DFT results

At the r2SCAN level, RhLaTe (space group F-43m, No. 216) (remark: signs depend on the cell's orientation) shows a frequency-doubling coefficient d14 of -91.5 pm/V.
At the r2SCAN level, Bi3AlS6 (space group Cmc21) (remark: signs depend on the cell's orientation) shows a frequency-doubling coefficient d33 of -33.9 pm/V, a frequency-doubling coefficient d32 of 27.2 pm/V and a frequency-doubling coefficient d31 of 23.9 pm/V.